DFT results

hexagonal ZnO (P63mc) with Mn substituting for 2.78% of the Zn atoms (1.2×10²¹ cm⁻³), periodic dopants in the neutral charge state, lattice vectors of the r2SCAN-relaxed undoped host, spin-orbit effects omitted
functional: r2SCAN meta-GGA
remark: not checked against measurements
calculated mean energy of the lowest majority-spin Mn d level in the gap (above the valence band edge): 0.10 eV
calculated bottom of the lowest majority-spin Mn d level in the gap (above the valence band edge): 0.07 eV
calculated top of the lowest majority-spin Mn d level in the gap (above the valence band edge): 0.15 eV
filling of the lowest majority-spin Mn d level in the gap: 100 %
share on Mn of the lowest majority-spin Mn d level in the gap: 65 %